First-principles data

crystal	symmetry	theory	N(E) within ~0.4 eV of EF [states/eV per atom]
LaAuGa2Al4	P4/mmm, no. 123	r²SCAN-L	0.246